First-principles data

[DFT-PBE] 10H-ZnS in P63mc, +3% uniaxial strain along [0001]: strain energy per atom = 6.335 meV atom⁻¹, uniaxial tensile stress (negative in compression) = 3.366 GPa